Crystal	System	Theory	EB(Ir 4f7/2) (EF = 0, calibrated to one experimental line) [eV]	ΔEB(Ir 4f7/2) relative to the substrate line [eV]
p(2×2)-O/Ir(111) (0.25 ML, fcc hollow)	surface Ir atom (bonded to 9 Ir, and to O of the adsorbate; 1.2 Å below the adsorbate-free surface's top heavy atom) beside intact adsorbed iPrOH, adsorbed at an areal density of 0.98/nm²	PBEsol ΔSCF on r²SCAN+rVV10 geometries	60.50	-0.30